Calculated properties

Task: estimate the MACE-MPA-0 (machine-learned potential) result for intermetallic Ag$_{2}$CuAlSn in No. 42 (remark: doubtful: it includes the strain energy of another functional's geometry).
Answer: Ag$_{2}$CuSn$_{2}$–Ag$_{2}$CuAl$_{2}$ mixing energy (I4/mmm endmembers as reference) 64.64 meV/atom